Simulation summary

- cubic SnS₂ (#227), aluminum replacing tin (Al_Sn): DFT-HSE06 E(+1/−1) - E_VBM 0.71 eV, E_CBM - E(+1/−1) 1.37 eV
- KZn4P3 (R-3m), interstitial Zn: r2SCAN with HSE06 band edges (remark: further charges may be stable) E(+2/0) - E_VBM 0.68 eV, E_CBM - E(+2/0) 0.52 eV
- InAl4Sb5 (Imm2), C on Sb's site, site 4d at 0 0.3 0.25: DFT-HSE06 E(0/−1) - E_VBM 0.03 eV, E_CBM - E(0/−1) 1.57 eV
- zinc-blende GaAs (F-43m), Se on As's site next to Te on As's site: DFT-r2SCAN (remark: the host may rearrange around Se_As–Te_As(0); at or just beyond a band edge in HSE06) E(+2/0) - E_VBM 1.13 eV
- monoclinic Sr₂SiO₄, strontium vacancy (V_Sr), site 4e at 0.31 0.16 0.08: DFT-HSE06 E(+2/0) - E_VBM 0.28 eV, E_CBM - E(+2/0) 6.06 eV, E(0/−1) - E_VBM 0.94 eV, E_CBM - E(0/−1) 5.40 eV, E(−1/−2) - E_VBM 1.25 eV, E_CBM - E(−1/−2) 5.09 eV
- BaGeSiS4 (P21/m), Ba vacancy: r2SCAN+rVV10 with HSE06 band edges (remark: further charges may be stable) E(+2/0) - E_VBM 0.92 eV, E_CBM - E(+2/0) 2.48 eV, E(0/−2) - E_VBM 1.40 eV, E_CBM - E(0/−2) 2.00 eV
- orthorhombic C₆H₄Ag₂N₈ (#33), nitrogen vacancy (V_N), site 4a at 0.15 0.28 0.47: r2SCAN+rVV10 with HSE06 band edges (remark: further charges may be stable; Its formation energy is below zero at every Fermi level, so either the crystal takes up this defect in bulk, or a competing phase that would limit it isn't listed) E(+1/0) - E_VBM 1.91 eV, E_CBM - E(+1/0) 0.93 eV
- cassiterite (SnO₂), vacancy–aluminum complex (V_O–Al_Sn): DFT-r2SCAN (remark: at or just beyond a band edge in HSE06) E(+1/0) - E_VBM 1.89 eV
- delafossite CuInO₂ (#166), copper interstitial (Cuᵢ): r2SCAN with HSE06 band edges E(+1/0) - E_VBM 1.59 eV, E_CBM - E(+1/0) 0.10 eV
- cubic Ga₈As₇P (#216), silicon replacing gallium (Si_Ga), site 16e at 0.13 0.13 0.13: r2SCAN with HSE06 band edges E(+1/0) - E_VBM 1.48 eV, E_CBM - E(+1/0) 0.01 eV
- monoclinic ZrO2 (P21/c), Al on Zr's site: DFT-r2SCAN (remark: the host may rearrange around Al_Zr(+1)) E(+1/0) - E_VBM 0.00 eV
- β-Li₃TaO₄ (#15), tungsten replacing tantalum (W_Ta): DFT-HSE06 E(−2/−3) - E_VBM 5.52 eV, E_CBM - E(−2/−3) 0.70 eV